Computed values

TaNbPt (space group Fmmm, No. 69); r²SCAN; near-Fermi-level density of states (DOS, window half-width ≈ 0.2 eV): 0.759 states/eV per atom
Pt5FeZn4 (space group P4/mmm, No. 123); MS0; near-Fermi-level density of states (DOS, window half-width ≈ 0.2 eV): 0.308 states/eV per atom; DOS spin polarization near EF: -24.00 %; largest local spin magnetic moment μ_spin: 3.285 Bohr magnetons
CePtPO (space group P4/nmm, No. 129); GGA-PBEsol (remark: doubtful: the average over energy may be far from the value at the Fermi level itself, and can even change the other way); near-Fermi-level density of states (DOS, window half-width ≈ 0.2 eV): 1.264 states/eV per atom
YNi2Ge2 (space group I4/mmm, No. 139); MGGAC; near-Fermi-level density of states (DOS, window half-width ≈ 0.2 eV): 0.617 states/eV per atom
Fr2PdF5 (space group P4/mmm, No. 123), (001)-plane biaxial strain: +1%; r²SCAN; near-Fermi-level density of states (DOS, window half-width ≈ 0.2 eV): 0.072 states/eV per atom; strain-induced change in total energy: 0.039 meV/atom; mean in-plane stress σ∥ (positive = tensile): 0.358 GPa
ordered BaRu2As1.5P0.5 (space group Amm2, No. 38); HSE06; near-Fermi-level density of states (DOS, window half-width ≈ 0.2 eV): 0.245 states/eV per atom
Y4BiS3 (space group I4/mmm, No. 139); HSEsol; near-Fermi-level density of states (DOS, window half-width ≈ 0.2 eV): 0.350 states/eV per atom; Hill shear modulus: 45.48 GPa; isotropic Young's modulus in the Voigt–Reuss–Hill (VRH) scheme: 116.6 GPa; c11: 211.4 GPa; c12: 26.01 GPa; c13: 22.89 GPa
CaFeNiSi2 (space group I-4m2, No. 119), (001)-plane biaxial strain: -3%; rSCAN; near-Fermi-level density of states (DOS, window half-width ≈ 0.2 eV): 0.386 states/eV per atom
YCoIn5 (space group P4/mmm), +2.4% uniaxial strain along [001]; GGA-PBEsol; near-Fermi-level density of states (DOS, window half-width ≈ 0.2 eV): 0.366 states/eV per atom; strain-induced change in total energy: 4.076 meV/atom; uniaxial stress (tension positive): 2.504 GPa
Y2AgCd (space group P4/mmm, No. 123), (001)-plane biaxial strain: +1.2%; HSE06; near-Fermi-level density of states (DOS, window half-width ≈ 0.2 eV): 0.560 states/eV per atom; mean magnitude of the group velocity on the Fermi surface: 5.594 10⁵ m/s
As4Te3 (space group R-3m, No. 166), (0001)-plane biaxial strain: +0.8%; HSE06; near-Fermi-level density of states (DOS, window half-width ≈ 0.2 eV): 0.067 states/eV per atom
FePt2Ni (space group P4/mmm, No. 123); r²SCAN-L; near-Fermi-level density of states (DOS, window half-width ≈ 0.2 eV): 0.788 states/eV per atom; mean magnitude of the group velocity on the Fermi surface: 3.483 10⁵ m/s; DOS spin polarization near EF: -57.93 %; largest local spin magnetic moment μ_spin: 3.235 Bohr magnetons
Cd3Sn2Se2Te3 (space group C2/m, No. 12), (001)-plane biaxial strain: +1.5%; r²SCAN-L; near-Fermi-level density of states (DOS, window half-width ≈ 0.2 eV): 0.064 states/eV per atom
Hf6Al2O (space group P-3m1, No. 164), using the Ti6Al2O cell parameters; LAK; near-Fermi-level density of states (DOS, window half-width ≈ 0.2 eV): 0.692 states/eV per atom
CaZn3In (space group I4mm, No. 107), +2% (100) biaxial strain, out-of-plane dimension fixed; GGA-PBEsol; near-Fermi-level density of states (DOS, window half-width ≈ 0.2 eV): 0.438 states/eV per atom; strain-induced change in total energy: 5.732 meV/atom; mean in-plane stress σ∥ (positive = tensile): 2.323 GPa
PdPt2Sb2 (space group R-3m, No. 166), +2% axial strain in the [11-20] direction; GGA-PBEsol; near-Fermi-level density of states (DOS, window half-width ≈ 0.2 eV): 0.367 states/eV per atom; strain-induced change in total energy: 1.437 meV/atom; uniaxial stress (tension positive): 1.159 GPa
Co2Cu4AgNi (space group Pmm2, No. 25); GGA-PBEsol; near-Fermi-level density of states (DOS, window half-width ≈ 0.2 eV): 0.925 states/eV per atom; DOS spin polarization near EF: -62.74 %; largest local spin magnetic moment μ_spin: 1.595 Bohr magnetons
CaCuZn2Se4 (space group I-42m, No. 121); LDA; near-Fermi-level density of states (DOS, window half-width ≈ 0.2 eV): 0.933 states/eV per atom
Fe2Co3 (space group P3m1, No. 156), -2% axial strain in the [0001] direction; BLYP; near-Fermi-level density of states (DOS, window half-width ≈ 0.2 eV): 1.444 states/eV per atom; DOS spin polarization near EF: -6.48 %; largest local spin magnetic moment μ_spin: 2.185 Bohr magnetons
LaW2SiGeC (space group P4mm), on the lattice of LaCr2SiGeC; GGA-PBEsol; near-Fermi-level density of states (DOS, window half-width ≈ 0.2 eV): 0.495 states/eV per atom; Hill shear modulus: 146.9 GPa; isotropic Young's modulus in the Voigt–Reuss–Hill (VRH) scheme: 378.9 GPa; c11: 596.6 GPa; c12: 163.2 GPa; c13: 208.4 GPa
PtNi7 (space group Cmmm, No. 65); r²SCAN; near-Fermi-level density of states (DOS, window half-width ≈ 0.2 eV): 1.248 states/eV per atom; DOS spin polarization near EF: -78.29 %; largest local spin magnetic moment μ_spin: 0.770 Bohr magnetons
AuCu (space group Pm-3m, No. 221); GGA-PBEsol; near-Fermi-level density of states (DOS, window half-width ≈ 0.2 eV): 0.300 states/eV per atom; mean magnitude of the group velocity on the Fermi surface: 10.91 10⁵ m/s
SrMg2Hg2 (space group I4/mmm, No. 139); rev-vdW-DF2; near-Fermi-level density of states (DOS, window half-width ≈ 0.2 eV): 0.539 states/eV per atom
BaPdGa6 (space group P4/mmm, No. 123), (001)-plane biaxial strain: -1%; r²SCAN (remark: doubtful); near-Fermi-level density of states (DOS, window half-width ≈ 0.2 eV): 0.310 states/eV per atom